We ran RPBE on Fe₂PtNi (P4/mmm, #123) ((1,1) superlattice) and found that its DOS within ~0.4 eV of E_F is 0.784 states/eV per atom, its spin polarization near the Fermi level is -52.32 % and its maximum site-projected spin moment is 2.798 μB.